First-principles data

| formula | system | method | remark | result |
|---|---|---|---|---|
| Zr-doped rutile TiO<sub>2</sub> (1 Zr replacing Ti in 8 formula units) | pseudomorphic (110) layer, biaxial strain ε<sub>∥</sub> = +2%, sp. gr. Cm | r²SCAN+rVV10 | not checked against measurements; for one orientation of the dopants; its symmetry isn't settled | avg. bond distance for Ti 1.950 Å; shortest nearest-neighbour bond length at Ti sites 1.808 Å; effective coordination number of Ti 5.4; largest deviation of Ti from its ideal lattice site 0.26 Å; avg. bond distance for Zr 2.092 Å; shortest nearest-neighbour bond length at Zr sites 2.089 Å |
| rutile TiO2 with 4 interstitial H and 1 Ti vacancy in 8 formula units | energetically preferred among sampled configurations, mechanically free, P1 structure | r²SCAN+rVV10 | not checked against measurements | avg. bond distance for Ti 1.936 Å; shortest nearest-neighbour bond length at Ti sites 1.759 Å; effective coordination number of Ti 5.5; largest deviation of Ti from its ideal lattice site 0.22 Å; largest deviation of O from its ideal lattice site 0.19 Å; avg. bond distance for H 0.990 Å |